DFT results

- silicon (Si), N_i-S_Si associate, charge 0, spin 1/2, about Cs symmetry, nucleus: Si with 4 Si at 2.35 to 2.36 Å, 3.87 Å from the atom with the most spin: r2SCAN on HSE06 geometries (remark: the cell is far too small for this state) Voronoi atomic spin population ρ 0.010 electrons
- clean (111) surface of rhodium, surface Rh atom (bonded to H and 9 Rh, and to Si of the adsorbate; 0.1 Å above the adsorbate-free surface's top heavy atom) beside reacted SiH2 (split into SiH (on Rh) and H (on Rh)), at a coverage of 1.01/nm²: r2SCAN on r2SCAN+rVV10 geometries (remark: other products may be lower) Bader atomic charge q(Rh) in the electronic ground state -0.31 e, Q_Bader of Rh (final state, incl. core-hole charge) -0.35 e
- amorphous In-Zn oxide (In:Zn = 1:2), O atom (neighbours Zn at 2.01 Å (which has 4 O), Zn at 2.04 Å (5 O), In at 2.16 Å (6 O), In at 2.17 Å (5 O)), defect-free, quenched sample 6: LAK ΔSCF on r2SCAN geometries (remark: not checked against measurements; a learned potential made the glass) oxygen 1s core-level binding energy minus its mean value in the film without defects -0.22 eV
- perovskite SrZrO3 with 1 Sc for Zr and 1 interstitial H in 8 formula units, lowest arrangement found, stress-free, space group P1, pseudocubic axes a ≤ b ≤ c: PBEsol on r2SCAN+rVV10 geometries (remark: not checked against measurements) mean Z*aa(Sr) 2.51 e, site-averaged b-axis Born effective charge of strontium 2.49 e, Born effective charge along c averaged over all Sr ions 2.46 e, mean Z*aa(Zr) 5.86 e, site-averaged b-axis Born effective charge of zirconium 5.89 e, Born effective charge along c averaged over all Zr ions 5.77 e